First-principles data

α-vanadia
functional: r2SCAN+rVV10
effective hole mass along the crystallographic c axis: 1.1 m₀
effective hole mass parallel to a: 4.7 m₀
effective hole mass parallel to b: 13 m₀